Simulation summary

Hf(MeCp)2Me(OMe) adsorbed on α-cristobalite SiO2(101) with 4.9 single silanols per nm², coverage 0.61 per nm², intact by r2SCAN+rVV10 -> surface distortion energy 0.22 eV, deformation energy of the adsorbate 0.14 eV, interaction energy of the deformed adsorbate and surface -1.49 eV, nonlocal dispersion contribution to the adsorption energy -0.55 eV
AuMe3(PMe3) adsorbed on hydroxylated α-Al2O3(0001), with 15.3 bridging OH per nm², coverage 0.73 per nm², intact by r2SCAN+rVV10 -> surface distortion energy 0.08 eV, deformation energy of the adsorbate 0.04 eV, interaction energy of the deformed adsorbate and surface -1.19 eV, nonlocal dispersion contribution to the adsorption energy -0.60 eV
AlMe2Cl adsorbed on aminated monoclinic HfO2(001), with 3.8 bridging NH2 and 3.8 bridging OH per nm², coverage 0.95 per nm², intact by r2SCAN+rVV10 (remark: the surface is metastable, as it has a lower form) -> surface distortion energy 0.54 eV, deformation energy of the adsorbate 0.78 eV, interaction energy of the deformed adsorbate and surface -3.41 eV, nonlocal dispersion contribution to the adsorption energy -0.45 eV
CF2 adsorbed on bare Si(100), with buckled dimers (p(2×2)), coverage 0.85 per nm², intact by r2SCAN+rVV10 -> surface distortion energy 0.34 eV, deformation energy of the adsorbate 0.16 eV, interaction energy of the deformed adsorbate and surface -3.11 eV, nonlocal dispersion contribution to the adsorption energy -0.14 eV, change in zero-point energy upon adsorption 0.08 eV, largest harmonic wavenumber of the adsorbed species 1093 cm^-1
SiH<sub>2</sub> over a complete fcc-hollow H adlayer on Ru(0001), coverage 0.99 per nm², intact by r2SCAN+rVV10 (remark: a bond of the surface opens) -> surface distortion energy 0.95 eV, deformation energy of the adsorbate 0.15 eV, interaction energy of the deformed adsorbate and surface -4.47 eV, nonlocal dispersion contribution to the adsorption energy -0.24 eV, change in zero-point energy upon adsorption 0.16 eV, largest harmonic wavenumber of the adsorbed species 2159 cm^-1